With r2SCAN+D4, we obtain for AlOI [Pca21] a net magnetic moment of 0.00 μB per atom.
With r2SCAN+rVV10, we obtain for perovskite-type Rh3YB (remark: the magnetic order is undecided) a net magnetic moment of 0.10 μB per atom.
Calculations on RuThC2 [Amm2] with r2SCANh yield a volume of 14.4 Å³ per atom.
With PBE, we obtain for the (103) face of GaIr2B2 [I4/mmm] a work function of 4.99 eV.
Calculations on Pb2CuPtLa [P4/nmm] with r2SCAN yield a volume of 23.7 Å³ per atom.
Calculations on Ta9O25As [I-4] with r2SCAN yield a shear modulus of 86 GPa and a Young's modulus of 224 GPa.
With PBEsol, we obtain for MgO: MgO with 1 B, 1 O and 2 H added, and 2 Mg removed, in charge state −1, structure e1a1c7 an energy from the start of -1.03 eV.
Calculations on the He interstitial in TaZrC2 [R-3m] with r2SCAN yield a binding energy of one added He atom of -4.68 eV, a volume that one added He atom takes up of 5.1 Å³ and a change of the cell's net moment with one He atom added of 0.00 μB.